clean Ru(0001), reaction Hf(MeCp)2Me(OMe) → C14H19HfO* + H* (by C-H scission; Hf(MeCp)2Me(OMe) = methoxo(methyl)bis(methylcyclopentadienyl)hafnium) at a full inhibitor layer of pyridine (bound by pyridine → pyridine*; 2.5 per nm²), less one molecule per cell,, 1.57 nm² cell by r2SCAN+rVV10 (remark: an unconfirmed saddle) → reacting C-H distance at the transition state 1.45 Å, reacting H-Ru distance at the transition state 1.67 Å, reacting C-Ru distance at the transition state 2.55 Å
clean W(110), reaction Hf(OtBu)4 → C16H35HfO4* + H* (by C-H scission; Hf(OtBu)4 = tetrakis(tert-butoxo)hafnium) at a full inhibitor layer of trimethoxy(propyl)silane (bound by Si(nPr)(OMe)3 → SiC5H13O2* + CH2O* + ½ H2; 2.0 per nm²), less one molecule per cell,, 1.48 nm² cell by r2SCAN+rVV10 (remark: the reference layer relaxed to a lower form) → reacting C-H distance at the transition state 1.50 Å, reacting H-W distance at the transition state 1.83 Å, reacting C-W distance at the transition state 2.40 Å